rutile germanium dioxide [P4_2/mnm], Os_{Ge} center, charge +1, spin 3/2, about D2h symmetry | PBEsol on HSE06 geometries (remark: the ground state is unsure; not a gapped ground state in this method) | sum of Ge atomic spin populations: 0.08 electrons | sum of O atomic spin populations: 1.09 electrons | sum of Os atomic spin populations: 1.83 electrons
Ge (germanium), Mn_{Ge} center, q = -2, S = 5/2, near-Td symmetry, experimental lattice parameters | DD-PBE0 on HSE06 geometries | sum of Ge atomic spin populations: 0.67 electrons | sum of Mn atomic spin populations: 4.33 electrons
zincblende Si0.5Ge0.5, Sn_{Ge}–H_{i}, ordered alloy, q = 0, S = 1/2, approximately C_3v symmetry | r2SCAN on HSE06 geometries (remark: this charge is never the stable one; sensitive to the k-mesh) | sum of Ge atomic spin populations: 0.34 electrons | sum of H atomic spin populations: 0.05 electrons | sum of Si atomic spin populations: 0.41 electrons | sum of Sn atomic spin populations: 0.21 electrons